crystal; space group; case; functional; density of states within about 0.4 eV of the Fermi energy [states/eV per atom]
CHfTa2; #65; Cmmm ordered phase, 44% dissimilar pairs; BEEF-vdW; 0.514